Computed values

Calculations on solid Bi(iPr)3 (molecular crystal, space group Pc, 2 formula units per primitive cell) with rev-vdW-DF2 (remark: this method missed its lab check on differences between like compounds) yield a change in zero-point energy on sublimation of -1.6 kJ/mol. With ωB97M-V/SMD//B3LYP-D4 with no outer waters, we obtain for the aqueous species Cr(C$_2$HO$_4$)(H$_2$O)$_4$²⁺ (octahedral, quartet, ligand bound by 2 carboxyl O, protonated at carboxyl O; ligand, in any protonation state: oxalate) a HOMO energy of -11.189 eV, a LUMO energy (may be a diffuse state) of -0.444 eV, a continuum solvation energy of -1002.6 kJ/mol and a dipole moment (about the center of mass) of 18.42 D. Calculations on one Ag adatom on the clean monoclinic HfO$_2$(-111) surface with r2SCAN+rVV10 (remark: this method missed its lab check on metal adatoms) yield an adsorption energy from the free atom (negative if bound) of -0.984 eV. With HSE06 on r2SCAN geometries, we obtain for an In atom (neighbours O at 2.11, 2.12, 2.17, 2.24 and 2.39 Å; H at 1.81 Å; nearest metal In at 3.29 Å; 1.81 Å from the defect) at interstitial H (charge -1; as H on metal; nearest metals In at 1.8 Å, In at 2.1 Å, In at 2.8 Å, In at 3.1 Å and In at 3.2 Å) in amorphous indium zinc oxide with an atomic In:Zn ratio of 5:1 (remark: such values missed their lab check, which had only other elements; a learned potential made the glass; usually not the lowest form at this charge) a quadrupole coupling C_Q of ¹¹⁵In of 166 MHz and a field-gradient asymmetry η of 0.25. With DFT (r2SCAN), we obtain for the complex formed by H in an interstitial position and O in an interstitial position in 4H-silicon carbide (total magnetic moment 1 μB for q = 0 and 0 μB for q = -1, metastable configuration at q = 0) (remark: one charge is never the lowest (negative U); such values missed their lab check) an effective phonon energy (charge 0, along the 0/-1 configuration coordinate) of 69 meV, a relaxation energy (charge -1, from the geometry of charge 0) of 0.55 eV, a Huang Rhys factor (charge -1, from the geometry of charge 0) of 6.1, an effective phonon energy (charge -1, along the 0/-1 configuration coordinate) of 85 meV and an emission width at 0 K (electron capture at charge 0) of 0.56 eV. With DFT (r2SCAN), we obtain for a Zn atom (bonded to 3 O and 1 H; to 4 O without the defect; 1.70 Å from the defect) at interstitial H (charge -1; as H on metal; nearest metals Zn at 1.7 Å, Zn at 1.7 Å, Zn at 2.6 Å, Ga at 2.7 Å and Zn at 2.7 Å) in amorphous gallium zinc oxide with an atomic Ga:Zn ratio of 1:2 (remark: not checked against measurements; a learned potential made the glass; usually not the lowest form at this charge; without the cell's charged background, about 0.2 eV higher per unit of positive charge; with the core hole its sign may differ) an initial-state Zn 1s binding-energy shift (relative to its element's mean in the defect-free film) of 0.36 eV and an initial-state Zn 1s binding-energy shift (relative to the same atom without the defect) of 0.34 eV. Calculations on a Mn-for-Ti substitution in rutile titanium dioxide (charge 0, spin 3/2, about D2h symmetry, nucleus: Ti with 6 O at 1.93 to 1.99 Å, 2.93 Å from the atom with the most spin, mean of 2 alike) with DD-PBE0 on HSE06 geometries yield a net spin on the atom (in its Voronoi cell) of 0.006 electrons. Calculations on an O atom (neighbours Zn at 1.98 Å (which has 4 O), In at 2.09 Å (4 O), In at 2.18 Å (6 O), In at 2.23 Å (6 O); 3.18 Å from the defect) at an O vacancy holding one H (charge +1; as H on metal; the missing O was bonded to 3 In and 1 Zn; nearest metals In at 2.1 Å, Zn at 2.4 Å, In at 2.6 Å, In at 2.7 Å and In at 3.0 Å) in amorphous indium zinc oxide with an atomic In:Zn ratio of 2:1 with HSE06 ΔSCF on r2SCAN geometries (remark: not checked against measurements; a learned potential made the glass; includes a lasting rearrangement of the glass; without the cell's charged background, about 0.2 eV higher per unit of positive charge) yield a core-level O 1s binding-energy shift (relative to its element's mean in the defect-free film) of 0.53 eV. Calculations on the complex formed by an Al-for-Si substitution and an Al-for-Si substitution in sinoite (disilicon dinitride oxide) (charge 0, spin 1, about C1 symmetry, nucleus: Si with 1 O at 1.61 Å and 3 N at 1.67 to 1.77 Å, 3.38 Å from the atom with the most spin) with DD-PBE0 on HSE06 geometries (remark: the isotropic part lacks core polarization) yield an isotropic ²⁹Si hyperfine coupling a of 14.3 MHz and an axial ²⁹Si hyperfine coupling b (A∥ = a + 2b) of 0.31 MHz. With hybrid DFT (HSE06), we obtain for a Cr-for-Al substitution in wurtzite aluminum nitride (P6$_3$mc, no. 186) (N↑ − N↓ equivalent to 2 μB at q = +1 and 3 μB at q = 0) (remark: such values missed their lab check) an emission width at 0 K (hole capture at charge 0) of 0.61 eV. With DFT (r2SCAN), we obtain for Co in an interstitial position in rhombohedral lanthanum aluminate (R-3c, no. 167) (remark: a lower state may be missing) a unpaired electrons (charge +3) of 2, a unpaired electrons (charge +2) of 1, a unpaired electrons (charge +1) of 0.0, a unpaired electrons (charge 0) of 1, a local moment on the Co atom (charge +3, in its PAW sphere) of 1.37 μB and a local moment on the Co atom (charge +2, in its PAW sphere) of 0.86 μB. Calculations on a Ni-for-La substitution in hexagonal lanthanum oxide (P-3m1, no. 164) (N↑ − N↓ equivalent to 5 μB at q = +2 and 4 μB at q = +1) with hybrid DFT (HSE06) (remark: the same atoms are lower as another defect; the spin is unsure; such values missed their lab check) yield a relaxation energy (charge +1, from the geometry of charge +2) of 1.25 eV. Calculations on the complex formed by Se on a lattice site and Se on a lattice site in diamond cubic silicon (charge +1, spin 1/2, about D3d symmetry, nucleus: Si with 4 Si at 2.35 to 2.36 Å, 3.86 Å from the atom with the most spin, mean of 6 alike) with DD-PBE0 on HSE06 geometries (remark: probably depends on the cell's size; sensitive to the k-mesh) yield a net spin on the atom (in its Voronoi cell) of 0.006 electrons. With DFT (r2SCAN), we obtain for an O atom (bonded to 3 Ga; 3.46 Å from the defect) at interstitial H (charge -1; as a hydroxyl; nearest metals Ga at 2.3 Å, Ga at 2.8 Å, Ga at 2.8 Å, Ga at 2.8 Å and Ga at 3.2 Å) in amorphous indium gallium oxide with an atomic In:Ga ratio of 1:5 (remark: such values missed their lab check; a learned potential made the glass; the structure isn't a minimum in HSE06; metals trap two of the electrons, and in HSE06 such forms are almost never as stable as charge +1) a quadrupole coupling C_Q of ¹⁷O of 4.93 MHz and a field-gradient asymmetry η of 0.47. With DFT (r2SCAN), we obtain for diffusion of the pair of substitutional Cl and a vacancy on N sites in bulk WC-type TaN (remark: not checked against measurements; not relaxed in its magnetic state) a migration barrier of 4.24 eV. Calculations on an O atom (bonded to 1 In and 3 Zn at 1.85 to 2.18 Å) in amorphous In-Ga-Zn oxide (In:Ga:Zn = 1:3:6) (defect-free, quenched sample 8) with HSE06 on r2SCAN geometries (remark: such values missed their lab check; a learned potential made the glass) yield a quadrupole coupling C_Q of ¹⁷O of -1.58 MHz. Calculations on vacancy-mediated migration of La in cobalt disilicide (CoSi$_2$) (Fm-3m, no. 225) (Si-site substitutional–vacancy pair, vacancy also on the Si site) with optB86b-vdW on r2SCAN geometries (remark: not checked against measurements; a structure wasn't relaxed in its final electronic state; an upper bound; activation energies built on it missed their lab check) yield a migration barrier (in all three dimensions) of 3.50 eV. Calculations on an In atom (with a share of the trapped electrons; neighbours O at 2.03, 2.11 and 2.27 Å; nearest metal In at 2.73 Å; 4.74 Å from the defect) at interstitial H (charge -1; as a hydroxyl; nearest metals Ga at 2.4 Å, Ga at 2.6 Å, Ga at 2.6 Å, In at 2.7 Å and In at 3.4 Å) in amorphous indium gallium oxide with an atomic In:Ga ratio of 1:1 with HSE06 on r2SCAN geometries (remark: such values missed their lab check, which had only other elements; a learned potential made the glass; metals trap two of the electrons, and in HSE06 such forms are almost never as stable as charge +1) yield a quadrupole coupling C_Q of ¹¹⁵In of 344 MHz and a field-gradient asymmetry η of 0.62. Calculations on the atomic C adsorbate on the Ru(10-11) slab (C areal density 1.5 nm⁻², minimum-energy site) with r2SCAN+rVV10 on rescaled rev-vdW-DF2 geometries (remark: the same calculation in rev-vdW-DF2 missed its lab check on pure metals) yield an adsorption energy (C taken from gaseous CH4 minus 2 H2, negative if exothermic) of 0.56 eV. With r2SCAN+rVV10//rev-vdW-DF2, we obtain for the elementary step RhH(PF$_3$)$_4$* → Rh(PF$_3$)$_4$* + H* on CO-covered Rh(111) with 5.7 preadsorbed CO per nm² (A = 1.57 nm²) (remark: the same calculation in rev-vdW-DF2 missed its lab check on clean surfaces' barriers; any barrier to entering the layer is left out; the slab's lower magnetic state isn't used) an energy of the transition state relative to the gas-phase reactant of -2.07 eV. With r2SCAN+rVV10, we obtain for single-layer TiOF$_2$ with the NbOI$_2$-type structure (energy-minimized from a polar starting model) (remark: not checked against measurements; the polar form is unstable; another form is lower than the polar one) a thickness between its outer atomic planes of 2.48 Å, an in-plane 2D polarization of 237 pC/m and an effective charge of a metal atom over its polar displacement of 9.2 e. With r2SCAN+rVV10, we obtain for the reaction In* + 3 F* + iPrOH(g) → In vacancy + InF2(OiPr)(g) + HF(g) at a top In atom (originally bonded to 6 F) on InF$_3$(01-12) slab (cell area 1.17 nm²) (remark: this method missed its lab check on which materials etch) an overall reaction energy per atom removed of 5.21 eV. With RPBE//r2SCAN+rVV10, we obtain for the reaction O-SiH(NMe2)2* + tBuOH → O-SiH(NMe2)(OtBu)* + HNMe2 (co-reactant's ligand exchange; following O-H* + SiH(NMe2)3 → O-SiH(NMe2)2* + HNMe2; the grafted Si is bonded to one O of the surface) on α-cristobalite SiO2(101) with 4.9 single silanols per nm² (1.63 nm² cell) (remark: not checked against measurements) an adsorption energy before reaction (negative if bound) of 0.04 eV, a reaction energy (from the separated reactants to the separated products) of -0.35 eV, a reaction energy (from the separated reactants to the separated products, at the best site found) of -0.41 eV, a reaction energy (from the separated reactants to the adsorbed products, before desorption) of -0.09 eV and a desorption energy of the gaseous product of -0.26 eV. Calculations on a Si atom (bonded to 4 F, and to O of the surface) of intact adsorbed SiF4 on bare m-ZrO$_2$(-111) surface (surface coverage 0.75 nm⁻²) with PBEsol ΔSCF on r2SCAN+rVV10 geometries (remark: not checked against measurements; at best metastable, as a reacted form is lower) yield a core-level Si 2p3/2 binding-energy shift (relative to Si bonded to 4 F in gaseous SiF4) of -3.21 eV.